DFT results

wurtzite GaN, Ir interstitial, q = 0, S = 1/2, approximate Cs symmetry | r2SCAN on HSE06 geometries | net spin on all the Ga atoms 0.03 electrons | net spin on all the Ir atoms 0.47 electrons | net spin on all the N atoms 0.50 electrons
β-Ga2O3 (C2/m), Li on Ga's site next to Ti on Ga's site, charge 0, spin 1/2, on the Ga site with 4 O at a mean 1.84 Å and the Ga site with 6 O at a mean 2.00 Å, about C1 symmetry | hybrid DFT (HSE06) | net spin on all the Ga atoms -0.02 electrons | net spin on all the Li atoms 0.00 electrons | net spin on all the O atoms 1.02 electrons | net spin on all the Ti atoms 0.00 electrons